BEEF-vdW gives Ti₃Ir₂NiAl₃ intermetallic (space group No. 189) (+4.5% (0001) biaxial strain, out-of-plane dimension fixed) a DOS within ~0.2 eV of EF of 0.511 states/eV per atom, an E_strained − E_unstrained of 67.29 meV/atom and an average in-plane stress (tensile positive) of 14.58 GPa.
rVV10 predicts that ordered AuBr₁.₅Cl₀.₅ (space group No. 6) has a DOS within ~0.2 eV of EF of 0.717 states/eV per atom, a G_VRH of 6.03 GPa, a Young's modulus (Voigt–Reuss–Hill average) of 16.59 GPa and a ν_VRH of 0.377.